Computed values

| Formula | Case | Method | Remark | Energy above the wurtzite phase [meV per formula unit] |
|---|---|---|---|---|
| rock salt AlN with Ga on 16.7% of the cation sites | stress-free, one quasi-random Al40Ga8N48 cell | HSE06 on r2SCAN+rVV10 geometries | the same calculation in r2SCAN+rVV10 missed its lab check | 426.9 |
| NaCl-type Al0.67Sc0.33N with Lu substituting 2.08% of the cations | fully relaxed, single Al31Sc16LuN48 SQS | r2SCAN meta-GGA | the same calculation in r2SCAN+rVV10 missed its lab check | 148.0 |
| cubic zinc-blende ZnO with 50% of the cations substituted by Cd | fully relaxed, single Zn24Cd24O48 SQS | r2SCAN meta-GGA | not checked against measurements | 19.6 |
| layered hexagonal phase of ZnO with a magnesium cation fraction of 16.7%, constrained to stay flat | fully relaxed, single Zn40Mg8O48 SQS | r2SCAN+rVV10 | not checked against measurements | 76.1 |
| layered hexagonal (held flat) Al0.67Sc0.33N with Mg on 2.08% of the cation sites and Ti on 2.08% of the cation sites | stress-free, one quasi-random Al30Sc16TiMgN48 cell | HSE06 on r2SCAN+rVV10 geometries | not checked against measurements | 57.4 |
| cubic zinc-blende AlN with 25% of the cations substituted by La | fully relaxed, single Al36La12N48 SQS | r2SCAN meta-GGA | not checked against measurements | 152.5 |
| Si-doped zinc-blende GaN (18.8% of cation sites) with 6.25% compensating cation vacancies | fully relaxed, single Ga36Si9N48 SQS | HSE06 on r2SCAN+rVV10 geometries | not checked against measurements | 40.7 |
| layered hexagonal phase of AlN with a dysprosium cation fraction of 33.3%, constrained to stay flat | fully relaxed, single Al32Dy16N48 SQS | r2SCAN+rVV10 | not checked against measurements | 225.8 |
| cubic zinc-blende GaN with 4.17% of the cations substituted by Ca and 4.17% by Ti | fully relaxed, single Ga44Ca2Ti2N48 SQS | r2SCAN+rVV10 | not checked against measurements | 31.5 |
| NaCl-type Ga0.75Sc0.25N with Gd substituting 8.33% of the cations | fully relaxed, single Ga32Sc12Gd4N48 SQS | HSE06 on r2SCAN+rVV10 geometries | the same calculation in r2SCAN+rVV10 missed its lab check | 474.6 |
| rock-salt AlN with 12.5% Hf substitution and 4.17% compensating cation vacancies (both per cation site) | fully relaxed, single Al40Hf6N48 SQS | DFT-LDA | the same calculation in r2SCAN+rVV10 missed its lab check | 107.9 |
| NaCl-type Al0.75Sc0.25N with Y substituting 12.5% of the cations | fully relaxed, single Al30Sc12Y6N48 SQS | r2SCAN meta-GGA | the same calculation in r2SCAN+rVV10 missed its lab check | 221.3 |
| Ca+Ti co-substituted rocksalt AlN (cation-site fractions: 25% Ca, 25% Ti) | fully relaxed, single Al24Ca12Ti12N48 SQS | r2SCAN+rVV10 | this method missed its lab check | 157.3 |
| NaCl-type AlN with Sc substituting 25% of the cations | fully relaxed, single Al36Sc12N48 SQS | r2SCAN+rVV10 | this method missed its lab check | 169.0 |
| layered hexagonal phase of AlN with a scandium cation fraction of 29.2%, constrained to stay flat | fully relaxed, single Al34Sc14N48 SQS | DFT (PBEsol) | not checked against measurements | 60.3 |
| Ca+V co-substituted rocksalt AlN (cation-site fractions: 33.3% Ca, 16.7% V) | fully relaxed, single Al24Ca16V8N48 SQS | DFT (PBEsol) | the same calculation in r2SCAN+rVV10 missed its lab check | 61.1 |